Task: estimate the PBEsol result for PtHf₂Si₂ (space group Immm, orthorhombic).
Answer: lowest optical phonon at the zone centre (negative if imaginary) 107.2 cm⁻¹